Computed values

CrAsO3 (chromium(III) arsenite) [Pnma, No. 62]
functional: DFT (PBE)
calculated smallest valence-to-conduction band separation at the same k-point: 1.44 eV

LiNiO2 (lithium nickel oxide) [C2/m, No. 12]
functional: DFT (r2SCAN)
V/N: 8.3 Å3/atom

InK2BrF4 [P4/mmm, No. 123]
functional: DFT (r2SCAN)
V/N: 17.6 Å3/atom

CrCo3O8H4 [R3, No. 146]
functional: r2SCAN+rVV10
ΔH_f: -1.35 eV atom⁻¹

Ga2BeSe4 [I-4, No. 82]
functional: r2SCAN+rVV10
net spin moment: 0.00 μB/atom

Hf2MgN2Se2 [R-3m, No. 166]
functional: DFT (PBE)
ΔH_f: -1.48 eV atom⁻¹

Al2Fe3Ag5S10 [Pm, No. 6]
functional: DFT (r2SCAN)
ΔH_f: -0.60 eV atom⁻¹

Fe2CuBiPbSe6 [Cm, No. 8]
functional: r2SCAN linear response, mean field
mean-field T_N from linear-response exchange constants: 1064 K

TiGdSi [P4/nmm, No. 129]
functional: r2SCAN+rVV10
net spin moment: 0.00 μB/atom

Tl2CaO2 [P-3m1]
functional: r2SCAN+rVV10
ΔH_f: -1.74 eV atom⁻¹

FeMn2VB [Cmcm, No. 63]
functional: DFT (r2SCAN)
maximum local magnetic moment: 3.55 μB
magnetization: 0.00 T
magnitude of the spin polarisation of the Fermi-level density of states: 0.0 %
magnetic energy difference ΔE = E_other − E_FM (lowest-energy other order): -196 meV per magnetic atom

Zn2YLaSi2 [I-4m2, No. 119], no spin
functional: DFT (r2SCAN)
ΔH_f: -0.67 eV atom⁻¹